According to MS0, Au3PS4 (I-42m) has an atomic volume of 21 A^3/atom.
At the AM05 level, Pt2ZnAl (P4/mmm) shows a N(E) within ~0.4 eV of EF of 0.235 states/eV per atom.